Within r2SCAN+rVV10, cesium hexachloropalladate(IV) [Fm-3m] is found to have a net moment of 0.0 μB/atom.
Y2Ni2Hg [Cmmm] was studied in r2SCAN meta-GGA, where its net moment equals 0.0 μB/atom.
BaTiF6 [R-3m] was studied in r2SCAN+U+rVV10, where its net moment equals 0.0 μB/atom.
Within r2SCAN meta-GGA, Li3DyP2 [P-3m1] (remark: 4f moments left out) is found to have a net moment of 0.0 μB/atom.